Simulation summary

- gas-phase reaction GeBr4 + HF → GeFBr3 + HBr: transition-state theory on CCSD(T)//PBE0-D3(BJ) (remark: not checked against measurements; the barrier from the reactants' complex may be much higher) lg(k′/s⁻¹) at 200 °C and 100 Pa coreactant partial pressure, pseudo-first-order -11.3, lg(k′/s⁻¹) at 300 °C and 100 Pa coreactant partial pressure, pseudo-first-order -8.8, lg(k′/s⁻¹) at 400 °C and 100 Pa coreactant partial pressure, pseudo-first-order -6.9
- gas-phase reaction RuCl3 + H2 → RuHCl2 + HCl: transition-state theory on ωB97M-V//PBE0-D3(BJ) (remark: not checked against measurements; unsure, as CCSD(T) disagrees; oxidative addition wasn't searched) lg(k′/s⁻¹) at 200 °C and 100 Pa coreactant partial pressure, pseudo-first-order -3.3, lg(k′/s⁻¹) at 300 °C and 100 Pa coreactant partial pressure, pseudo-first-order -2.0, lg(k′/s⁻¹) at 400 °C and 100 Pa coreactant partial pressure, pseudo-first-order -1.1
- gas-phase reaction NbF5 + H2O → NbF4(OH) + HF: transition-state theory on CCSD(T)//PBE0-D3(BJ) (remark: not checked against measurements; the saddle lies below the separated products; the barrier from the reactants' complex may be much higher) lg(k′/s⁻¹) at 200 °C and 100 Pa coreactant partial pressure, pseudo-first-order 1.8, lg(k′/s⁻¹) at 300 °C and 100 Pa coreactant partial pressure, pseudo-first-order 2.0, lg(k′/s⁻¹) at 400 °C and 100 Pa coreactant partial pressure, pseudo-first-order 2.1
- the gas-phase reaction SiMe3Cl + HF → SiMe2FCl + CH4: transition-state theory on PBE0-D3(BJ) (remark: not checked against measurements; the barrier from the reactants' complex may be much higher) lg(k′/s⁻¹) at 200 °C and 100 Pa coreactant partial pressure, pseudo-first-order -11.6, lg(k′/s⁻¹) at 300 °C and 100 Pa coreactant partial pressure, pseudo-first-order -9.1, lg(k′/s⁻¹) at 400 °C and 100 Pa coreactant partial pressure, pseudo-first-order -7.4
- gas-phase reaction Sc(OEt)3 + NH3 → Sc(NH2)(OEt)2 + EtOH: transition-state theory on CCSD(T)//PBE0-D3(BJ) (remark: not checked against measurements; the saddle lies below the separated products; the reactants first form a complex; the barrier from the reactants' complex may be much higher) lg(k′/s⁻¹) at 200 °C and 100 Pa coreactant partial pressure, pseudo-first-order -1.7, lg(k′/s⁻¹) at 300 °C and 100 Pa coreactant partial pressure, pseudo-first-order -0.1, lg(k′/s⁻¹) at 400 °C and 100 Pa coreactant partial pressure, pseudo-first-order 1.0
- gas-phase reaction RhCp(C2H4)2 + H2 → RhH(C2H4)2 + CpH: transition-state theory on ωB97M-V//PBE0-D3(BJ) (remark: not checked against measurements; oxidative addition wasn't searched) lg(k′/s⁻¹) at 200 °C and 100 Pa coreactant partial pressure, pseudo-first-order -15.2, lg(k′/s⁻¹) at 300 °C and 100 Pa coreactant partial pressure, pseudo-first-order -11.9, lg(k′/s⁻¹) at 400 °C and 100 Pa coreactant partial pressure, pseudo-first-order -9.6
- gas-phase reaction Zr(NEtMe)4 + HF → ZrF(NEtMe)3 + HNEtMe: transition-state theory on ωB97M-V//PBE0-D3(BJ) (remark: not checked against measurements; the reactants first form a complex; the barrier from the reactants' complex may be much higher) lg(k′/s⁻¹) at 200 °C and 100 Pa coreactant partial pressure, pseudo-first-order 6.9, lg(k′/s⁻¹) at 300 °C and 100 Pa coreactant partial pressure, pseudo-first-order 6.0, lg(k′/s⁻¹) at 400 °C and 100 Pa coreactant partial pressure, pseudo-first-order 5.4
- gas-phase reaction Sc(OtBu)3 + NH3 → Sc(NH2)(OtBu)2 + tBuOH: transition-state theory on r2SCAN-D4//PBE0-D3(BJ) (remark: not checked against measurements; the saddle lies below the separated products; the reactants first form a complex; the barrier from the reactants' complex may be much higher) lg(k′/s⁻¹) at 200 °C and 100 Pa coreactant partial pressure, pseudo-first-order -0.5, lg(k′/s⁻¹) at 300 °C and 100 Pa coreactant partial pressure, pseudo-first-order 1.0, lg(k′/s⁻¹) at 400 °C and 100 Pa coreactant partial pressure, pseudo-first-order 2.1
- gas-phase reaction Ti(OMe)4 + NH3 → Ti(NH2)(OMe)3 + MeOH: transition-state theory on ωB97M-V//PBE0-D3(BJ) (remark: not checked against measurements; the saddle lies below the separated products; the barrier from the reactants' complex may be much higher) lg(k′/s⁻¹) at 200 °C and 100 Pa coreactant partial pressure, pseudo-first-order -4.1, lg(k′/s⁻¹) at 300 °C and 100 Pa coreactant partial pressure, pseudo-first-order -3.0, lg(k′/s⁻¹) at 400 °C and 100 Pa coreactant partial pressure, pseudo-first-order -2.1
- gas-phase reaction Ge(NMe2)4 + H2O → Ge(NMe2)3(OH) + HNMe2: transition-state theory on ωB97M(2)//PBE0-D3(BJ) (remark: not checked against measurements; the barrier from the reactants' complex may be much higher) lg(k′/s⁻¹) at 200 °C and 100 Pa coreactant partial pressure, pseudo-first-order -5.7, lg(k′/s⁻¹) at 300 °C and 100 Pa coreactant partial pressure, pseudo-first-order -4.2, lg(k′/s⁻¹) at 400 °C and 100 Pa coreactant partial pressure, pseudo-first-order -3.2
- gas-phase reaction Sb(OEt)3 + NH3 → Sb(NH2)(OEt)2 + EtOH: transition-state theory on r2SCAN-D4//PBE0-D3(BJ) (remark: not checked against measurements; the barrier from the reactants' complex may be much higher) lg(k′/s⁻¹) at 200 °C and 100 Pa coreactant partial pressure, pseudo-first-order -5.5, lg(k′/s⁻¹) at 300 °C and 100 Pa coreactant partial pressure, pseudo-first-order -4.3, lg(k′/s⁻¹) at 400 °C and 100 Pa coreactant partial pressure, pseudo-first-order -3.4
- the gas-phase reaction SiMe2(NMe2)2 + NH3 → SiMe(NH2)(NMe2)2 + CH4: transition-state theory on CCSD(T)//PBE0-D3(BJ) (remark: not checked against measurements; the barrier from the reactants' complex may be much higher) lg(k′/s⁻¹) at 200 °C and 100 Pa coreactant partial pressure, pseudo-first-order -22.8, lg(k′/s⁻¹) at 300 °C and 100 Pa coreactant partial pressure, pseudo-first-order -18.5, lg(k′/s⁻¹) at 400 °C and 100 Pa coreactant partial pressure, pseudo-first-order -15.4